| Compound | Space group | Theory | Result |
|---|---|---|---|
| PuCuRbTe2Se | P21/m | r2SCAN+rVV10 | sizes of spin moments (with spin-orbit coupling, Pu) 4.33 μB |
| SrCrSnP3O12 | R-3 | r2SCAN+U | sizes of spin moments (with spin-orbit coupling, Cr) 2.44 μB |
| Ba5Pt2O11 | C2/c | r2SCAN meta-GGA | sizes of spin moments (with spin-orbit coupling, Pt) 0.00 μB; sizes of spin moments (with spin-orbit coupling, O) 0.00 μB |
| Rb3NpP2O8 | P-3m1 | r2SCAN+U | sizes of spin moments (with spin-orbit coupling, Np) 3.34 μB |
| Ca2CoAuN (calcium cobalt gold nitride) | P4/mmm | r2SCAN meta-GGA | sizes of spin moments (with spin-orbit coupling, Co) 1.23 μB |
| CsNaWF6 | P-31c | r2SCAN+U | sizes of spin moments (with spin-orbit coupling, W) 0.92 μB; net spin moment (with spin-orbit coupling) 1.92 μB per formula unit |
| NpTe2 | P4/nmm | r2SCAN+rVV10 | sizes of spin moments (with spin-orbit coupling, Np) 3.74 μB; net spin moment (with spin-orbit coupling) 3.87 μB per formula unit |
| PaTl2Sb2Se6 | C2/m | r2SCAN+rVV10 | sizes of spin moments (with spin-orbit coupling, Pa) 0.88 μB |
| AmNaBO3 | C2/m | r2SCAN meta-GGA | sizes of spin moments (with spin-orbit coupling, Am) 6.12 μB; net spin moment (with spin-orbit coupling) 6.86 μB per formula unit |
| UPu4O10 (uranium plutonium oxide) | I4/m | r2SCAN meta-GGA | sizes of spin moments (with spin-orbit coupling, U) 1.02 μB; sizes of spin moments (with spin-orbit coupling, Pu) 3.65 μB; net spin moment (with spin-orbit coupling) 17.25 μB per formula unit |
| La2IrO6 (lanthanum iridium oxide) | P21/c | r2SCAN meta-GGA | sizes of spin moments (with spin-orbit coupling, Ir) 1.05 μB; sizes of spin moments (with spin-orbit coupling, O) 0.17 μB |
| CaYbFeN2 | C2/m | r2SCAN meta-GGA | sizes of spin moments (with spin-orbit coupling, Yb) 0.24 μB; sizes of spin moments (with spin-orbit coupling, Fe) 2.61 μB |
| Tl3Pu2O7 (thallium plutonium oxide) | Cmmm | r2SCAN+rVV10 | sizes of spin moments (with spin-orbit coupling, Pu) 2.15 μB |
| Bi2NpO6 (bismuth neptunium oxide) | Pnnm | r2SCAN+U | sizes of spin moments (with spin-orbit coupling, Np) 0.81 μB; net spin moment (with spin-orbit coupling) 0.93 μB per formula unit |
| Tl3Sc2CrTe6 (thallium scandium chromium telluride) | C2/m | r2SCAN+rVV10 | sizes of spin moments (with spin-orbit coupling, Cr) 3.30 μB; net spin moment (with spin-orbit coupling) 3.15 μB per formula unit |
| Cu2Li2PoO6 | C2/m | r2SCAN meta-GGA | sizes of spin moments (with spin-orbit coupling, Cu) 0.63 μB |
| Hf3VGa2N2 (hafnium vanadium gallium nitride) | P3m1 | r2SCAN meta-GGA | sizes of spin moments (with spin-orbit coupling, V) 1.23 μB |
| NaCl-type AmP | - | r2SCAN meta-GGA | sizes of spin moments (with spin-orbit coupling, Am) 5.72 μB; sizes of spin moments (with spin-orbit coupling, P) 0.26 μB; net spin moment (with spin-orbit coupling) 5.85 μB per formula unit |
| Ta5Mn | Cmmm | r2SCAN meta-GGA | sizes of spin moments (with spin-orbit coupling, Mn) 2.88 μB |
| Sc2Ti3Sn4 | P21/c | r2SCAN meta-GGA | sizes of spin moments (with spin-orbit coupling, Ti) 0.55 μB; net spin moment (with spin-orbit coupling) 2.37 μB per formula unit |
| ThNp3S4 (thorium neptunium sulfide) | Cmmm | r2SCAN meta-GGA | sizes of spin moments (with spin-orbit coupling, Np) 3.47 μB; net spin moment (with spin-orbit coupling) 3.91 μB per formula unit |
| SrBi4Cu3O12 | Im-3 | r2SCAN+U | sizes of spin moments (with spin-orbit coupling, Cu) 0.61 μB |
| Ni4Ta2O9 | P-3c1 | r2SCAN+U | sizes of spin moments (with spin-orbit coupling, Ni) 1.69 μB |
| Na2MnSnSe4 (sodium manganese tin selenide) | I-4 | r2SCAN+rVV10 | sizes of spin moments (with spin-orbit coupling, Mn) 4.26 μB |
| RbBiCu2F8 (rubidium bismuth copper fluoride) | I422 | r2SCAN+U | sizes of spin moments (with spin-orbit coupling, Cu) 0.78 μB |
| ThHBr2 | R3m | r2SCAN+rVV10 | sizes of spin moments (with spin-orbit coupling, Th) 0.25 μB |
| ScAm2TaO7 | Imma | r2SCAN meta-GGA | sizes of spin moments (with spin-orbit coupling, Am) 5.20 μB; net spin moment (with spin-orbit coupling) 11.70 μB per formula unit |
| Ni-Pt-Cu compound NiPt4Cu4 | I4/mmm | r2SCAN meta-GGA | sizes of spin moments (with spin-orbit coupling, Ni) 0.54 μB |
| Zr2Am2O7 pyrochlore | - | r2SCAN meta-GGA | sizes of spin moments (with spin-orbit coupling, Am) 5.25 μB; net spin moment (with spin-orbit coupling) 11.70 μB per formula unit |
| ZnNpBr6 (zinc neptunium bromide) | P-31m | r2SCAN+rVV10 | sizes of spin moments (with spin-orbit coupling, Np) 2.82 μB |
| Mn-Fe-Pt compound MnFePt6 | P4/mmm | r2SCAN meta-GGA | sizes of spin moments (with spin-orbit coupling, Mn) 4.09 μB; sizes of spin moments (with spin-orbit coupling, Fe) 3.56 μB; sizes of spin moments (with spin-orbit coupling, Pt) 0.34 μB; net spin moment (with spin-orbit coupling) 9.45 μB per formula unit |
| CoMnWO6 | P-31c | r2SCAN+U | sizes of spin moments (with spin-orbit coupling, Co) 2.64 μB; sizes of spin moments (with spin-orbit coupling, Mn) 2.56 μB |